Sn2PI (space group Pmc2_1) (ε_biax = -1.5% in the (100) plane) was studied in rev-vdW-DF2, where its volume equals 30.6 Å³ per atom.
TiTa (space group Pmmn) was studied in GGA-PBEsol, where its density of states within about 0.2 eV of the Fermi level equals 1.088 states/eV per atom.